DFT results

HSE06 run on orthorhombic Ba2Sc2O5 (Pbam), temperature: 300 finished: lattice thermal conductivity in its best direction at 300 K by the Boltzmann equation in HSE06 = 4.27 W/(m K), mean lattice thermal conductivity with one isotope of each element at 300 K by the Boltzmann equation in HSE06 = 3.76 W/(m K), share of the heat-carrying phonons' scattering that is by four-phonon collisions at 300 K by the Boltzmann equation in HSE06 = 6.2 %, free path beyond which half of the heat is carried at 300 K by the Boltzmann equation in HSE06 = 21.1 nm, lattice thermal conductivity along a at 300 K by the Boltzmann equation in HSE06 = 4.27 W/(m K), lattice thermal conductivity along b at 300 K by the Boltzmann equation in HSE06 = 3.44 W/(m K)
r2SCAN run on CeHf3O8 (P-1) finished: volume = 12.2 Å³/atom
PBEsol run on BaAg3Al5 (Cmcm), (131) surface finished: surface energy = 0.99 J/m2
r²SCAN+D4 run on trigonal Nb2C (P-3m1) finished: volume = 14.1 Å³/atom